First-principles data

r²SCAN run on wurtzite GaN (space group P63mc), Li on Ga's site, neutral, 2 unpaired electrons finished: d(Li–N) to the closest N atom = 1.99 Å, distance between Li and its 2nd closest neighboring N atom = 2.00 Å, Li–N distance (3rd to 4th nearest N atoms) = 2.13 Å